- rhombohedral Fe5NiO8 [R-3m], +1.5% (10-10) biaxial strain, out-of-plane dimension fixed: PBE (remark: not the ground state; doubtful) near-Fermi-level density of states (DOS, window half-width ≈ 0.4 eV) 0.721 states/eV per atom, spin polarisation near the Fermi level -93.14 %, highest spin moment of any atom 3.510 μ_B, energy difference ΔE with respect to the unstrained lattice 5.432 meV/atom, mean in-plane stress (negative in compression) 6.043 GPa
- monoclinic WMo2N3 [C2/m], biaxially strained by +1% in the (001) plane: PBEsol near-Fermi-level density of states (DOS, window half-width ≈ 0.4 eV) 0.456 states/eV per atom, energy difference ΔE with respect to the unstrained lattice 4.151 meV/atom, mean in-plane stress (negative in compression) 6.935 GPa
- Ti2TaNbAl12 [Pmmm], +1% uniaxial strain along [100]: PBEsol near-Fermi-level density of states (DOS, window half-width ≈ 0.4 eV) 0.312 states/eV per atom, energy difference ΔE with respect to the unstrained lattice 0.900 meV/atom, uniaxial stress (+ tensile, − compressive) 1.870 GPa
- trigonal Ru3Ni5Ge2Si2 [P3m1]: PBEsol near-Fermi-level density of states (DOS, window half-width ≈ 0.4 eV) 0.629 states/eV per atom
- RuCo2IrSi8 [Pmmm], at 12 GPa: r²SCAN near-Fermi-level density of states (DOS, window half-width ≈ 0.4 eV) 0.295 states/eV per atom
- hexagonal Ta2NbV3N6 [P-6], biaxially strained by +2% in the (0001) plane: r²SCAN (remark: doubtful: the average over energy may be far from the value at the Fermi level itself, and can even change the other way) near-Fermi-level density of states (DOS, window half-width ≈ 0.4 eV) 0.216 states/eV per atom
- Pt8Al2Te [P4/mmm]: PBEsol near-Fermi-level density of states (DOS, window half-width ≈ 0.4 eV) 0.432 states/eV per atom
- orthorhombic TaMo3S8 [Imm2], +4.5% (010) biaxial strain, out-of-plane dimension fixed: rev-vdW-DF2 near-Fermi-level density of states (DOS, window half-width ≈ 0.4 eV) 0.277 states/eV per atom, energy difference ΔE with respect to the unstrained lattice 54.85 meV/atom, mean in-plane stress (negative in compression) 10.15 GPa